crystal, symmetry, system, method, remark, result
CrAlF6, "R-3, #148", -, r2SCAN meta-GGA, -, largest spin moment on one atom 2.738 μB
Hf6PdGa2, "P-62m, #189", -, HSE06 hybrid DFT, -, density of states within about 0.2 eV of the Fermi level 0.552 states/eV per atom
SrBi4O6Br2, "I4/mmm, #139", -, BEEF-vdW, -, volume 21.4 Å³ per atom
ZrAg2Ga, Fm-3m, -, HSE06 hybrid DFT, -, density of states within about 0.2 eV of the Fermi level 0.271 states/eV per atom; mean Fermi velocity 8.684 10⁵ m/s
SnPt2S2Se4, "P3m1, #156", -, r2SCAN+D3(BJ), -, volume 21.8 Å³ per atom
Zr5BSn3, P63/mcm, -0.5% uniaxial strain along [1-100], PET-OMat-S (machine-learned potential), -, volume 20.5 Å³ per atom
La3YAl2O9, "P3m1, #156", -, r2SCAN meta-GGA, -, formation energy -3.22 eV per atom
hcp tin, "P6_3/mmc, #194", -, HSE06 hybrid DFT, doubtful: it includes the strain energy of another functional's geometry, energy relative to the diamond structure 159.4 meV/atom
CuAgPtNiAl4, "Pmmm, #47", -, PBEsol+DMFT, -, largest lasting moment of a d shell in the paramagnet 0.018 μB; largest instantaneous moment of a d shell 0.916 μB; mass enhancement of the quasiparticles 1.033
Nb3Zn2, "I4/mmm, #139", -, PET-MAD-S 1.6 (machine-learned potential), -, lowest optical phonon at the zone centre (negative if imaginary) 67.27 cm⁻¹
lead(II) sulfide, "Pm-3m, #221", -, DFT (PBEsol), -, density of states within about 0.2 eV of the Fermi level 0.339 states/eV per atom; mean Fermi velocity 5.124 10⁵ m/s
MnFeZn4, "Immm, #71", +1.12% shear strain between [100] and [001], HSE06 hybrid DFT, -, density of states within about 0.2 eV of the Fermi level 0.223 states/eV per atom; spin polarisation near the Fermi level -28.51 %; largest spin moment on one atom 4.026 μB